First-principles data

Task: estimate the HSE06 result for amorphous indium gallium zinc oxide (In:Ga:Zn = 2:2:1 in atomic ratio) with interstitial hydrogen (168-atom sample no. 4, Fermi level at the conduction band minimum, against ½H2) (remark: a learned potential made the glass; not checked against measurements).
Answer: formation energy of the most favorable site in the +1 charge state -0.85 eV and energy of formation at the most favourable site (charge -1, only the hydride included at -1) 0.44 eV

Q: What does RPBE give for Cl diffusion along the Σ3 (111)[1-10] symmetric tilt grain boundary in bcc W (remark: the same calculation in r2SCAN missed its lab check)?
A: The energy penalty for substitutional occupancy by Cl relative to its most stable state there is 0.16 eV and the energy difference between the Cl interstitial or interstitialcy and the most stable state of Cl there is 0.00 eV.